Computed values

With DFT-r2SCAN, we obtain for TaFeSi in Pnma (no spin) a modulus of elasticity in shear of 139 GPa and an E-modulus of 352 GPa.